formula	space group	theory	bulk modulus K [GPa]
LaNbS₄	P2/c	PBEsol	72
LiZn2GaO4	I-42m	PET-MAD-S 1.6 (machine-learned potential)	118
TiIrRuGe	I-4m2	PET-OMat-S (machine-learned potential)	221
Y3PdAg2	P-3m1	PBEsol	83
Lu₂ScSn₃O₆	C2/m	SevenNet-l3i5 (machine-learned potential)	106
LaRu2Si2B	P4/mmm	PBEsol	179
LaYSbO₂	I4mm	PBEsol	73
Sc₃Pd₂Ni	P4/mmm	MACE-MPA-0 (machine-learned potential)	104
Zr3WSi2	Fmm2	HSE06	166
InAl₂P₂N	Imm2	PBEsol	100
HgSnBiP	I2₁2₁2₁	PBEsol	42
RbSrIrH6	F-43m	SevenNet-l3i5 (machine-learned potential)	36
TaNbC₂	Pmmn	MACE-MPA-0 (machine-learned potential)	355
Ba₂TcH₇	Cm	HSE06	38
Zr2WMo3	R-3m	EAM (force field)	220
Ta₂V₃Cu	R3̄m	PET-OMat-S (machine-learned potential)	172
CaSr2Br6	R-3m	rVV10	17
CoPt₃Ni₄	P4/mmm	r2SCAN	230
Ti3Mo	Immm	HSE06	146
CaSbN	P21/m	PBEsol	58
PtNi5Sn2	I4/mmm	PBEsol	197
Sc₂HfN₃	P3̄m1	HSE06	236
InAl₃As₃Bi	P3m1	BEEF-vdW	51
BaInO₆I	P312	B3LYP	80